Simulation summary

Compound, Space group, Functional, Calculated band gap [eV]
orthorhombic Al4CO4, "Cmc21, No. 36", HSE, 5.2